B3LYP run on AgSnSiAs3 (P1) finished: energy relative to the composition-weighted average of AgSn2As3 and AgSi2As3 in their Cc forms = 2.663 meV/atom